Simulation summary

Cl6CsKPb2 (Amm2, No. 38), anion: Cl; r²SCAN+rVV10; hydrolysis reaction energy ΔE for HCl generation 0.71 eV per H₂O
rorisite (calcium fluorochloride) (P4/nmm, No. 129), anion: Cl, start: crystal; DFT-r2SCAN; hydrolysis reaction energy ΔE for HCl generation 0.52 eV per H₂O